RbTl2CO3F [No. 11] by HSE06 hybrid DFT (remark: doubtful: the cell and its end members may not have kept one structure) => E_mix (ref. Tl3CO3F and Rb3CO3F, both P63/m) -12.95 meV atom⁻¹